With HSE06, we obtain for Ti2InN (11-20) (space group R-3m, no. 166) (7.7 Å slab) a work function φ of 3.59 eV.

Calculations on an atomically thin sheet of NbNiTe5 (space group Cmcm, no. 63) (2L) with r2SCAN yield a work function φ of 4.86 eV.

Calculations on ZrRhAs (10-10) (space group P-62m, no. 189) (22.9 Å slab) with r2SCAN (remark: doubtful: the cell's symmetry or starting geometry may have kept it from a lower structure) yield a work function φ of 3.51 eV.

With rMS-RPBEl, we obtain for a sheet of Ta5Te2 (space group I4/mmm) (1 layer) a work function φ of 3.71 eV.

With PBEsol, we obtain for Zr2IrZn (001) (space group P21/m, no. 11) (12.2 Å slab) a work function φ of 3.24 eV.

Calculations on TiPtAu (100) (space group P4/nmm, no. 129) (10.1 Å slab) with PBEsol yield a work function φ of 4.38 eV.

Calculations on a (11-20)-oriented slab of iridium monoboride (~14 Å thick) with vdW-DF2 yield a work function φ of 5.69 eV.

With r2SCAN+SOC, we obtain for Hf3Mo2Pd (010) (space group Cmmm, no. 65) (6.9 Å slab) a work function φ of 4.53 eV.

Calculations on the (100) surface of Y5AuSe4 (space group I4/m) (9.0 Å film) with r2SCAN yield a work function φ of 2.79 eV.

Calculations on Pd2Ge (100) (space group I4/mmm, no. 139) (13.9 Å slab) with LDA yield a work function φ of 5.00 eV.

Calculations on MgZr3Co2 (101) (space group P4/mmm, no. 123) (11.8 Å slab) with PBEsol yield a work function φ of 3.96 eV.

With r2SCAN, we obtain for NbRuNiAl (110) (space group F-43m, no. 216) (8.6 Å slab) a work function φ of 4.43 eV.

With PBEsol, we obtain for ScPdNiGa (110) (space group F-43m, no. 216) (8.7 Å slab) a work function φ of 3.97 eV.

Calculations on a (001)-oriented slab of ScPdIn2 (slab thickness of about 11 Å, indexed in the ordered cell, In atoms nearest the surface replaced with Mg) with r2SCAN yield a work function φ of 3.39 eV.

Calculations on Rh2AsSb (001) (space group P21/c, no. 14) (5.8 Å slab) with HSE06 yield a work function φ of 4.85 eV.

Calculations on the (11-20) surface of Be2Hf (space group P6/mmm) (11.3 Å film) with TM yield a work function φ of 4.38 eV.